DFT results

crystal, symmetry, system, theory, calculated smallest direct gap [eV], observed
LaBO3, Pnma, -, PBEsol+D3(BJ), 4.795, -
trigonal ordered Ge0.25Si0.75, P3m1, -3% biaxial strain parallel to (0001), GW (G0W0@PBE), 1.636, -
trigonal Sr2PbMgNb2O9, P-3m1, -, vdW-DF-cx, 2.949, -
triclinic SnGeSeS3, P1, -, GW (G0W0@PBE), 2.879, -
PbBr2, P63mc, -, HSEsol, 3.292, PbBr2 (Pnma): band gap 4.23 eV (from exciton spectrum)
calcite-type InBO3, R-3c, -4.5% biaxial strain in the (10-10) plane, r2SCAN, 4.325, -
PbZnS2, P3m1, -, B3LYP, 2.793, -
HfSiO4, Cmmm, -, B3LYP, 3.922, -
tetragonal lead-tin yellow type I (Pb2SnO4), P42/mbc, -1.2% biaxial strain parallel to (100), PBE, 2.179, -
orthorhombic ordered MoS0.5Te1.5, Imm2, -0.5% biaxial strain parallel to (010), r²SCAN+rVV10, 0.781, -
rhombohedral barium scandium titanium oxide BaSc2TiO6, R32, pressurized to 2.5 GPa, PBE, 2.268, -
orthorhombic HfGe3O8, Cmmm, -, HSE06@PBE, 3.746, -